Simulation summary

At the r2SCAN+rVV10 on r2SCAN geometries level, an extra Ni atom in amorphous Hf2Si2O5N2 (Fermi level at mid-gap) (remark: not checked against measurements; a learned potential made the glass) shows a q of the most stable charge state of 0.00 e. According to rev-vdW-DF2//r2SCAN+rVV10, the reaction SiH3* → SiH2* + H* (further dissociation; following SiH3(NiPr2) → SiH3* + NiPr2*; the grafted Si is bonded to one N of the surface) on bare β-Si3N4(0001) (1.50 nm² cell) (remark: not checked against measurements) has an activation energy of 0.36 eV and an activation barrier for the reverse reaction of 0.17 eV. At the optB86b-vdW on r2SCAN geometries level, Sn impurity in ZrSi2 (Cmcm) (chemical potentials bounded by the elemental phases or spontaneous vacancy formation, competing compounds not considered) (remark: the same calculation in r2SCAN missed its lab check) shows a Q (V_Si mechanism, equilibrium, Zr-rich, from the most stable site) of 0.86 eV and an activation energy for Si-vacancy-mediated diffusion at equilibrium under Si-rich conditions, referenced to the most stable site of 1.87 eV. At the r2SCAN meta-GGA level, Pt migration by the vacancy mechanism in NbSi2 (P6222) (on Si's site, paired with a vacancy of Si, rich limits set by the pure elements or spontaneous vacancies, ignoring other compounds) (remark: this method missed its lab check; diffusion in real samples may be far faster) shows an activation energy of diffusion with equilibrium vacancies, Nb-rich of 2.19 eV and an activation energy of diffusion with equilibrium vacancies, Si-rich of 2.99 eV. At the r2SCAN+rVV10 level, the reaction Sn* + 4 F* + 4 CH3SH(g) → Sn vacancy + Sn(SCH3)4(g) + 4 HF(g) at a top Sn atom (originally bonded to 5 O and 1 F) on fluorinated rutile SnO2(110) surface with F coverage of 9.3 nm⁻² (simulation cell with a 1.29 nm² cross-section parallel to the surface) (remark: this method missed its lab check on which materials etch; sensitive to the slab's thickness) shows a net reaction energy per atom removed of 5.39 eV. At the r2SCAN molecular dynamics level, one impact of a neutral 25 eV Ar atom on clean Ru(0001) surface (θ = 0°, trajectory passing 1.49 Å from one outermost Ru and 1.54 Å from a second outermost Ru, substrate at 0 K) (remark: one trajectory, not a mean) shows a kinetic energy of the reflected argon atom of 2.99 eV, a retained energy fraction of reflected Ar of 12.0 %, an exit angle of the scattered Ar from the surface normal of 5 deg and a scattering angle θ of reflected argon (from the direction of incidence) of 175 deg. According to RPBE, Ge at the Σ11 (113)[1-10] symmetric tilt grain boundary in fcc Ir (one solute atom per 0.86 nm²) (remark: only its sign in r2SCAN was checked against measurements) has a Rice-Wang ΔW_sep per solute, no solute migration to a better surface site after cleavage (< 0 embrittling) of -1.43 eV. According to r2SCAN with semicore states, an O atom (bonded to 3 Ga at 1.85 to 2.10 Å) in a-In-Ga-O (cation ratio In:Ga = 1:2) (undefected host, quenched structure no. 7) (remark: such values missed their lab check; a learned potential made the glass) has a ¹⁷O quadrupole coupling constant (C_Q) of 4.77 MHz. At the PBE0-D3(BJ)/SMD//B3LYP-D4 level, HF-assisted B–F bond hydrolysis in aqueous [BF3-F]⁻ (1 M etchant, +3 explicit H2O, direct reaction, no adduct formed) (remark: this method missed its lab check) shows a Δ‡G at 25 °C (greatest increase from the reactants or any preceding local minimum) of 146.6 kJ/mol and a base-10 logarithm of the per-bond Eyring rate in s⁻¹ at 25 °C and an etchant concentration of 1 mol L⁻¹ of -12.9. At the G0W0@ωB97X-D3(BJ)//ωB97X-D3(BJ) level, gaseous ReCl2 (name: rhenium dichloride) (remark: not checked against measurements) shows a BE of occupied level 1 (levels counted from the highest, degeneracies grouped) of 9.4 eV, a BE of occupied level 2 (levels counted from the highest, degeneracies grouped) of 10.9 eV, a BE of occupied level 3 (levels counted from the highest, degeneracies grouped) of 11.6 eV, a BE of occupied level 4 (levels counted from the highest, degeneracies grouped) of 11.6 eV, a BE of occupied level 5 (levels counted from the highest, degeneracies grouped) of 12.1 eV and a BE of occupied level 6 (levels counted from the highest, degeneracies grouped) of 12.2 eV. At the r2SCAN on HSE06 geometries level, Tc on Ti's site in tetragonal SrTiO3 (I4/mcm) (charge +2, spin 1/2, about C1 symmetry, nucleus: O with 1 Ti at 1.96 Å, 1 Tc at 1.98 Å and 2 Sr at 2.73 to 2.75 Å, 1.98 Å from the atom with the most spin) (remark: some of the distortion may be the host's own; in a test radical the isotropic part was over 25% off the all-electron value) shows a ¹⁷O hyperfine coupling (A_xx + A_yy + A_zz)/3 of -4.63 MHz and an anisotropic part b of the ¹⁷O hyperfine interaction (A∥ = a_iso + 2b) of -7.29 MHz. At the rev-vdW-DF2//r2SCAN+rVV10 level, the etch step (*Ge)2(*GeF)GeF + F2(g) → (*Ge)(*GeF)GeF2 + *GeF (F2 breaking the Ge-Ge back bond) on F-terminated Ge(100)-(2×1) (one F per dimer atom) (computational cell spanning 1.28 nm² in the surface plane) (remark: not checked against measurements) shows an energy of adsorption before reaction (negative = favourable) of -0.19 eV and an E_rxn (product minus isolated reactants) of -5.49 eV. According to HSE06 hybrid DFT, Ta substituting for Mo in an isolated 2H-MoS2 monolayer biaxially compressed by 2% has a stable charge state at midgap Fermi level of -1 e, a most positive stable charge state of 0.00 e and a lower end of the range of stable charges of -1 e. According to PBEsol on HSE06 geometries, the Cu–Li complex (Cu_Zn–Li_Zn) in ZnO (charge -1, spin 1/2, about Cs symmetry, nucleus: O with 3 Zn at 1.95 to 1.96 Å and 1 Cu at 2.00 Å, 2.0 Å from the atom with the most spin) has a ¹⁷O hyperfine coupling (A_xx + A_yy + A_zz)/3 of -2.22 MHz, an anisotropic part b of the ¹⁷O hyperfine interaction (A∥ = a_iso + 2b) of -5.85 MHz and a Voronoi spin population of the atom of 0.034 electrons. At the LAK with a full core hole on r2SCAN geometries level, an O atom (of a hydroxyl; neighbours Zn at 1.93 Å (which has 5 O), In at 2.08 Å (6 O); H at 0.996 Å; 1.0 Å from the defect) at interstitial H (charge +1; as a hydroxyl; nearest metals In at 2.6 Å, In at 2.6 Å, Zn at 2.7 Å, In at 2.8 Å and In at 3.3 Å) in a-InGaZnO (In:Ga:Zn = 10:1:1) (remark: such values missed their lab check; a learned potential made the glass) shows a change in oxygen K-edge X-ray absorption onset energy from that of the same atom without the defect of 2.21 eV and a shift of the intensity-weighted mean energy of the O K-edge absorption vs. the same atom with the defect absent of 1.61 eV. At the PBEsol ΔSCF on r2SCAN+rVV10 geometries level, a surface Zr atom (bonded to 6 O, and to N of the adsorbate; 1.0 Å below the adsorbate-free surface's top heavy atom) beside the adsorbed product of the step O-H* + O-Hf(NEtMe)3* → (O)2Hf(NEtMe)2* + HNEtMe (earlier: Hf(NEtMe)4 binds at O-H and loses NEtMe as HNEtMe) on hydroxylated monoclinic ZrO2(001), with 7.5 bridging OH per nm² (coverage 0.93 per nm²) (remark: its lab check passed, but had no case like this; the product may have lower forms; less sure for a transition metal in a compound) shows an E_B(Zr 3d5/2) − E_B(substrate Zr 3d5/2) of -0.09 eV. According to r2SCAN meta-GGA, S-doped AlN (P63mc, 2.78% of N sites substituted, 1.3×10²¹ cm⁻³) (periodic array of neutral dopants, at the undoped r2SCAN lattice, site symmetry m) (remark: not checked against measurements) has an average relative lattice constant change expected on relaxing the supercell of 0.651 %, a lattice strain parallel to c on releasing the cell constraint of 0.893 %, a lattice strain perpendicular to the c axis upon cell relaxation of 0.531 %, a relative change in lattice parameter per unit dopant concentration of 4.88 Å³ and a computed ΔE_g from dopant-induced strain only of -0.160 eV. At the r2SCAN+rVV10 level, the band of the O-H stretch of OH bonded to Si (8 modes per cell) at the reacting site before the step O-H* + HfCl4 → O-HfCl3* + HCl on OH–Si(111) with one OH on every atop site (cell covering 1.2 square nanometres) (remark: an idealized termination) shows an intensity-weighted centroid of the harmonic frequencies of 3768 1/cm, a band position with Morse anharmonic correction of 3579 1/cm and a harmonic freq. (deuterated, H → D) of 2743 1/cm. According to r2SCAN meta-GGA, the Mn–S complex (Mn_Ga–S_N) in GaN (charge 0, Cs symmetry, local vibrational mode: the 2nd highest of 3, in a phonon gap) (remark: its lab check passed, but had no case like this) has a harmonic frequency of 411 1/cm and a harmonic wavenumber ω for the ³⁴S-labeled defect (³⁴S replacing its own ³²S) of 402 1/cm. According to HSE06 hybrid DFT, V_O near the orthorhombic Hf0.5Zr0.5O2(100)/amorphous SiO2 interface (z = 5.7 Å into amorphous SiO2, with z = 0 at interface 1) (remark: one site in one model; shallow levels aren't counted; includes a wider rearrangement of the stack) has a thermodynamically stable charge state at E_F = E_VBM of orthorhombic Hf0.5Zr0.5O2 of 2 e and an equilibrium defect charge state for E_F at the orthorhombic Hf0.5Zr0.5O2 CBM of 0.00 e. According to one-shot HSE06 on r2SCAN+rVV10 orbitals and geometries, an unsupported (0001) film of hexagonal (P-3m1) La2O3, 6 cation layers thick (indexed on a 3.9 × 3.9 × 6.1 Å cell, 2×2 cell, bare, doped with 1 Hf for La and 1 N for O per 53 Å² cell, dopants in the outermost cation layer) (remark: not checked against measurements; includes a lasting rearrangement of the host) has a solution energy (taking up monoclinic HfO2 and NH3 and giving off hexagonal La2O3 and H2O) of 2.365 eV per Hf. At the r2SCAN meta-GGA level, V_OH defect (one H inside an O vacancy) in a-In-Hf-Zn-O with In:Hf:Zn = 3:1:2 (defect charge -1, In–H bond of 1.76 Å, H to nearest O 2.39 Å) (remark: a learned potential made the glass; this method's wavenumbers just missed their lab check) shows a highest H vibrational frequency in the harmonic approximation of 1685 1/cm and a net Bader charge of H of -0.44 e. According to RPBE//r2SCAN+rVV10, the reaction Mo(CO)6 → Mo(CO)5* + CO* (dissociative adsorption) on bare Ta(110) (1.23 nm² cell) (remark: not checked against measurements) has a ΔE_ads before reaction (negative if bound) of -5.63 eV, an energy change on going from the separated reactants to the product of -4.55 eV and a reaction energy at the most stable site found, from separated reactants to product of -5.38 eV. At the CCSD(T)//ωB97X-D3(BJ) level, the gas-phase dissociative electron attachment e⁻ + Nb(O)HEt2 → Nb(O)HEt + C2H5⁻ (remark: not checked against measurements; some of this molecule's thresholds have a large triples correction) shows a thermodynamic threshold energy at 0 K of 3.13 eV.